{"compound": "CaMgCdP2", "space_group": "P3m1", "system": "(11-20) surface", "method": "r²SCAN", "surface formation energy [J m⁻²]": 0.94}
{"compound": "tetragonal YAgTe2", "space_group": "P-421m", "method": "r2SCAN+rVV10", "shear modulus μ [GPa]": 23, "elastic modulus (E) [GPa]": 59}
{"compound": "rhombohedral PtSnF6", "space_group": "R-3", "method": "r²SCAN", "volume [A^3/atom]": 14.3}
{"compound": "triclinic ZnSc5Nb6O24(2-11)", "space_group": "P-1", "system": "on: anion", "method": "r²SCAN", "ΔE_H* (anion site) [eV]": -2.80}
{"compound": "monoclinic Pd5Ge3(001)", "space_group": "C2/c", "method": "r²SCAN", "surface formation energy [J m⁻²]": 1.11}
{"compound": "cubic Co3Sc2Si3O12", "space_group": "Ia-3d", "system": "neutral missing oxygen atom, O-rich", "method": "r2SCAN+U", "formation enthalpy [eV]": 5.74}
{"compound": "rhombohedral (NH4)6Rb3Mg7Ru2F27(01-12)", "space_group": "R-3", "method": "r²SCAN", "surface formation energy [J m⁻²]": 0.74}
{"compound": "Y5Th3O13", "space_group": "R-3", "method": "BEEF-vdW", "remark": "the magnetic order is undecided", "magnetic moment per atom [μ_B/atom]": 0.05}
{"compound": "orthorhombic Th10Pt8Sn5", "space_group": "Fmm2", "method": "r²SCAN", "remark": "the magnetic order is undecided", "maximum magnetic moment on an individual atom [μ_B]": 0.05, "saturation magnetic polarisation Js [T]": 0.01, "abs((N_↑ − N_↓)/(N_↑ + N_↓)) at EF [%]": 1, "energy by which FM order is favored over the best competing order [meV per magnetic atom]": 1}
{"compound": "Li2Ba2Mg2Al2GeSiN8", "space_group": "P-4", "method": "r²SCAN", "shear modulus μ [GPa]": 73, "elastic modulus (E) [GPa]": 181}
{"compound": "tetragonal BaMgSi", "space_group": "P4/nmm", "method": "r²SCAN", "shear modulus μ [GPa]": 26, "elastic modulus (E) [GPa]": 62}
{"compound": "orthorhombic PbZn2O4", "space_group": "Cmmm", "method": "HSE06", "computed band-gap energy [eV]": 1.35}